Simulation summary

| Compound | Symmetry | System | Functional | Remark | Result |
|---|---|---|---|---|---|
| Ba1 Ga2 O6 Si1 | C2/c, no. 15 | - | r2SCAN meta-GGA | without LO-TO splitting | top optical phonon 1047 cm⁻¹ |
| As1 Bi1 Co1 O5 | P-1, no. 2 | at 600 K | r2SCAN+U | - | cubic forces at classical thermal displacements percent of harmonic 22; four phonon percent of heat carrying phonons scattering 14; tunnelling percent of conductivity 23 |
| Ag2 F8 Sn1 Sr1 | P2/m, no. 10 | - | r2SCAN meta-GGA | - | rms displacement along one axis at 298 K (Ag) 0.143 Å; rms displacement along one axis at 298 K (Sr) 0.114 Å; rms displacement along one axis at 298 K (Sn) 0.110 Å; rms displacement along one axis at 298 K (F) 0.143 Å |
| Mg3 Nb2 O8 | Cmce, no. 64 | - | r2SCAN meta-GGA | - | volume 12 Å³ per atom |